First-principles data

A (1 0 0)-oriented surface of LaIr2Ga3 [Cmcm] was studied in r²SCAN, where its surface energy equals 1.23 J/m².
Th5N4H8 [C2/m] was studied in r²SCAN, where its volume per atom equals 13.4 Å³/atom.
CaLaSc3RuSn2 [P4/mmm] was studied in r²SCAN, where its compression modulus equals 64 GPa.
Within r2SCAN+rVV10, HgMo2Te4 [P-3m1] is found to have a ρ of 8.01 g/cm³ and a cohesive energy per atom of 3.46 eV per atom.
Within r2SCAN+rVV10, RbScTe2 [P-3m1] is found to have a net magnetization of 0.00 Bohr magnetons per atom.
A (2 1 0)-oriented surface of A15 Nb3Ir was studied in r²SCAN, where its surface energy equals 2.82 J/m².
Within HSE, Dy15AsO24 [R3] (remark: 4f levels left out) is found to have a theoretical smallest valence-to-conduction band separation at the same k-point of 4.45 eV and a theoretical band-gap energy (incl. SOC) of 4.38 eV.
Within r²SCAN, a (1 0 0)-oriented surface of ScNi3 [Pmc21] is found to have a surface energy of 2.05 J/m².